DFT results

an extra Mo atom in amorphous Hf2Si2O5N2, charge +2, Fermi level at mid-gap, mean over cells' lowest sites by HSE06 on r2SCAN geometries (remark: not checked against measurements; a learned potential made the glass) => solution energy relative to a free Mo atom -3.62 eV
an extra Sn atom in amorphous La2O3, charge +4, Fermi level at mid-gap, mean over cells' lowest sites by PBEsol on r2SCAN geometries (remark: not checked against measurements; a learned potential made the glass; the glass settled further in some cells; this method may prefer other sites) => dissolution energy relative to bulk Sn 0.59 eV, solution energy relative to a free Sn atom -2.98 eV
OsAl (No. 221), Ti_Al defect by r²SCAN (remark: not checked against measurements) => dissolution energy of Ti with elemental bulk Ti and Al as reference states -0.99 eV
WN (Pm-3m), interstitial Rh by PBEsol on r2SCAN geometries (remark: not checked against measurements) => dissolution energy of Rh, referenced to bulk Rh 2.38 eV